Calculated properties

Calculations on Ni5AgCu4Sn2 in Cm with MACE-MPA-0 (machine-learned potential) yield a volume of 13 Å³/atom.